MnSc2UO8 (Cmmm)
functional: HSE06
highest Mn on-site moment magnitude within atom-centered spheres: 2.64 μB

AuRhF6 (R-3)
functional: HSE06
highest Au on-site moment magnitude within atom-centered spheres: 0.98 μB
highest Rh on-site moment magnitude within atom-centered spheres: 0.16 μB
highest F on-site moment magnitude within atom-centered spheres: 0.13 μB